DFT results

At the r2SCAN+rVV10 level, GeMnO4 (Cmmm, orthorhombic) shows a density of 5.74 g/cc, a formation energy with respect to competing phases of 5 meV per atom and a cohesive energy (E_coh) of 5.12 eV atom⁻¹.